Calculated properties

orthorhombic RhSi (rhodium silicide) (No. 62), Ar interstitial, Ar displaces one Si atom and takes its lattice site, in equilibrium with Ar at 1 bar, neglecting compound formation
functional: r2SCAN+rVV10 on rescaled r2SCAN geometries
remark: not checked against measurements; the small cell strains the interstitial, raising its energy
base-10 logarithm of the solid solubility of argon at 100 °C in atoms per matrix atom: -131.2
base-10 logarithm of the solid solubility of argon at 400 °C in atoms per matrix atom: -75.9
base-10 logarithm of the solid solubility of argon at 800 °C in atoms per matrix atom: -50.2

cubic Pd (palladium) (No. 225), Ar interstitial, Ar displaces one Pd atom and takes its lattice site, in equilibrium with Ar at 1 bar, neglecting compound formation
functional: r2SCAN+rVV10 on rescaled r2SCAN geometries
remark: not checked against measurements; run without spin, though r2SCAN would give the crystal moments; the small cell strains the interstitial, raising its energy
base-10 logarithm of the solid solubility of argon at 100 °C in atoms per matrix atom: -120.5
base-10 logarithm of the solid solubility of argon at 400 °C in atoms per matrix atom: -69.1
base-10 logarithm of the solid solubility of argon at 800 °C in atoms per matrix atom: -45.2

tetragonal IrO2 (iridium oxide) (No. 136), Ar interstitial, at 1 bar Ar, assuming no compound formation
functional: r2SCAN
remark: not checked against measurements
base-10 logarithm of the solid solubility of argon at 100 °C in atoms per matrix atom: -132.2
base-10 logarithm of the solid solubility of argon at 400 °C in atoms per matrix atom: -76.6
base-10 logarithm of the solid solubility of argon at 800 °C in atoms per matrix atom: -50.8

TiSi2 (Fddd), interstitial Ar, Ar takes a site of Si and pushes that atom out, under 1 bar of Ar, if no compound forms
functional: r2SCAN
remark: not checked against measurements; the small cell strains the interstitial, raising its energy
base-10 logarithm of the solid solubility of argon at 100 °C in atoms per matrix atom: -121.0
base-10 logarithm of the solid solubility of argon at 400 °C in atoms per matrix atom: -70.1
base-10 logarithm of the solid solubility of argon at 800 °C in atoms per matrix atom: -46.5